Computed values

When RuO4 adsorbed on a full inhibitor layer of HCOOH (bound by HCOOH → CHO2* + ½ H2; 7.6 per nm²), less one molecule per cell, on clean Ru(0001) (cell footprint 1.57 nm², gas pressure set to 10 Pa) is calculated with transition-state theory on r2SCAN+rVV10 (remark: not checked against measurements; the inhibitors move aside, over an unknown barrier; with estimated vibrations), the log10 of the fractional coverage of physisorbed or chemisorbed intact molecules in equilibrium with the gas at 250 °C, not counting reactions is 0.0. When substitutional bismuth on the aluminum site in alpha-alumina [R-3c] (lowest formation energy configuration for each q) is calculated with DD-r2SCAN (remark: not checked against measurements), the algebraically smallest eigenvalue of P_ij, the elastic dipole tensor, in the +2 charge state with E_F at the valence-band edge (positive if the crystal expands) is 17.6 eV, the P_2 (principal elastic dipole components ordered P_1 ≤ P_2 ≤ P_3, positive = expansive), q = +2, E_F = E_VBM is 17.6 eV and the largest principal elastic dipole component, q = +2, Fermi level referenced to and set at the VBM (positive sign for lattice dilation) is 30.9 eV.